First-principles data

crystal & case & method & remark & result \\
\hline
near-interface V_N, Si$_3$N$_4$ on the polar faces of GaN & 3.7 Å into the amorphous Si3N4 from interface 2, the N face, (000-1), of GaN against Si3N4, at a site bonded to 3 Si & HSE06 & one site in one model & net spin moment (charge state +3) 0.00 μB; shortest distance across the vacancy, Si-Si (charge state +3) 3.50 Å \\
elementary step AlI$_3$* → AlI$_2$* + I* on Al$_3$Ta(110) (Al termination) with N(CH$_3$)$_2$ pre-adsorbed at 3.6 per nm² & 1.4 nm² cell & harmonic transition-state theory on RPBE//rev-vdW-DF2 & the layer rearranges into a higher form than its reference, and a lower one may exist; no saddle, and the path may rise further; may be too fast, as any rise to the separated fragments isn't counted & log10 of the reaction probability per collision from the gas (300 °C, if the layer doesn't block it) -20.8 \\
cleavage of the In–N bond by HF in water for the In(NH$_2$)$_2$(NH$_3$)-NHIn(NH$_2$)$_2$(NH$_3$) cluster model of InN & 3 further explicit waters, etchant at 1 mol/L, a path on which the metal first binds the new group & ωB97M-V/SMD//B3LYP-D4 & this method missed its lab check; the metal has fewer neighbors than in many solids, so may react far more easily than its film; the metal may hold too few waters; ωB97M-V's barriers on metals are below measured ones; forms with a further bridge, which can be much lower, were left out & gas-phase electronic part of the Gibbs energy barrier at 25 °C 28.1 kJ/mol; continuum solvation part of the Gibbs energy barrier at 25 °C 23.5 kJ/mol; zero-point part of the Gibbs energy barrier at 25 °C -1.4 kJ/mol; thermal enthalpy part of the Gibbs energy barrier at 25 °C -2.8 kJ/mol; entropic (-TΔS) part of the Gibbs energy barrier at 25 °C 5.6 kJ/mol \\
oxygen vacancy near the GeO$_2$/Ge(111) interface & 1.4 Å into the amorphous GeO2 from interface 1, at a site bonded to 2 Ge & TASK & one site in one model; one charge is only metastable; not converged with the cell's size; the same calculation in HSE06 missed its lab check & transition level above valence band of Ge (+2/+1) -0.54 eV; transition level above valence band of Ge (+1/0) -1.83 eV \\
near-interface V_W in a-Al$_2$O$_3$/1L WSe$_2$ & 3.2 Å into the monolayer WSe2 from interface 2, at a site bonded to 6 Se & r2SCAN+rVV10 & one site in one model; a metastable level in HSE06; includes a wider rearrangement of the stack; the carrier is trapped on other atoms nearby; not converged with the cell's size; a broken-symmetry spin state; the same calculation in HSE06 missed its lab check & transition level above valence band of monolayer WSe2 (-2/-3) 1.04 eV \\
α-cristobalite SiO$_2$(101) slab bearing 4.9 single silanols (≡Si-OH) per square nanometer of surface & band of the symmetric Si-O stretch of O bonded to two Si (mixed with the motion of the slab's own bonds; one mode per cell) at the reacting site after the step O-H* + SiPh(OMe)3 → O-SiPh(OMe)2* + MeOH, 1.6 nm² cell & r2SCAN+rVV10 & such values missed their lab check in r2SCAN+rVV10; the product may have lower forms; less sure, as it couples to atoms that were held & harmonic wavenumber 752 cm-1; harmonic wavenumber with D in place of H 726 cm-1 \\
bare SnO$_2$(110) in the rutile structure & ordered monolayer of the carboxylic acid C13H23F3O2 (R-COOH → RCOO* + H*, R = 12,12,12-trifluorododecyl, H* on a surface anion), 3.11 molecules per nm², 2 per cell & rev-vdW-DF2 & not checked against measurements; sensitive to the slab's thickness & reaction energy per molecule (from the uncoated surface and the gas, negative if favourable) -3.26 eV; reaction energy per area (from the uncoated surface and the gas, negative if favourable) -10.1 eV/nm² \\
bare Rh(111) & ordered monolayer of the phosphonic acid C4H11O3P (R-PO(OH)2 → RPO3H* + ½ H2, R = butyl), 4.6 molecules per nm², 2 per cell & rev-vdW-DF2 & not checked against measurements & reaction energy per molecule (from the uncoated surface and the gas, negative if favourable) -1.73 eV; reaction energy per area (from the uncoated surface and the gas, negative if favourable) -7.9 eV/nm²; work function of the uncoated surface 5.46 eV \\